Ti$_4$GeN$_2$ (Cmcm), -1.5% [100] uniaxial strain by PBEsol => V/N 12 Å³ per atom
C$_2$H$_4$N$_2$NiS$_4$ (P2$_1$/c) by N12 (remark: doubtful) => m$_e$* 5.59 mₑ
Sr$_2$BiTaO$_6$ (C2/m) by MACE-MPA-0+D3(BJ) (machine-learned potential) => lowest optical-branch frequency at the BZ center (negative for an imaginary mode) 30.03 cm⁻¹
CrCo2Ge (Fm-3m), -4.5% biaxial strain in the (110) plane, other dimensions held by PBEsol => total magnetic moment per atom 1.0 μB/atom
AgMnTiS$_4$ (Imma) by MACE-MPA-0 (machine-learned potential) => V/N 20 Å³ per atom
ordered MgSe$_{0.125}$Te$_{0.875}$ (Pmm2) by MACE-MPA-0 (machine-learned potential) => K$_0$ 38 GPa
ScMnCl$_5$ (C2/c), ↑↑ spin arrangement by PBEsol+U => max. atomic spin moment m$_s$ 4.406 μB
YFeIn (C2/m) by r2SCAN => V/N 22 Å³ per atom